DFT results

* O-site N dopant in low-density a-InGaZnO4 (5.53 g/cc), at an O site originally bonded to In at 2.13 Å, In at 2.16 Å, In at 2.22 Å, In at 2.34 Å: HSE06 (remark: a learned potential made the glass; not checked against measurements, and a related check on crystals missed; a single hole may be bound too weakly; one site in one model) E_CBM - E(+1/0) 0.89 eV, E_CBM - E(0/-1) 0.98 eV, E(+1/0) - E_VBM 1.48 eV, E(0/-1) - E_VBM 1.39 eV